Computed values

Al2O3 (aluminum oxide) in R3m, -3% isotropic strain within the (0001) plane; GGA-PBE; electron effective mass: 0.38 electron masses
Li2ThN2 in P-3, at 6 GPa; mBJ; electron effective mass: 1.64 electron masses
SnGeSi4 in P3m1; LAK; electron effective mass: 0.31 electron masses
CsCu3S2 (cesium copper sulfide) in P-3m1, -4.5% [1-100] uniaxial strain; PBE+D3+SOC; electron effective mass: 0.46 electron masses
AlB4P5 in Cm; PBE+D3(BJ) (remark: doubtful); electron effective mass: 0.31 electron masses
m-ZrO2, (001) in-plane biaxial strain of +2%, no out-of-plane cell relaxation; GGA-PBEsol (remark: doubtful); electron effective mass: 1.55 electron masses
GeSiO4 in P2_1/c, uniaxial ε_[010] = +1%, ε_⊥ = 0; GGA-PBEsol; electron effective mass: 0.35 electron masses
24R-SiC; GGA-PBE; electron effective mass: 0.46 electron masses; vs measured: SiC (alpha, wurtzite, P63mc): electron mass = 0.6 m_e (300 K)
AgTlTeO3 in Iba2, applied [100]–[010] shear of +2.25%; GGA-PBE; electron effective mass: 0.57 electron masses
SbPbBiO6 in P312; GGA-PBE; electron effective mass: 0.44 electron masses
La3Al3N2O6 in Cm, +3% [010] uniaxial strain; GGA-PBEsol; electron effective mass: 0.46 electron masses
LiBiSn2O6 in R3, at 8 GPa; GGA-PBE; electron effective mass: 0.91 electron masses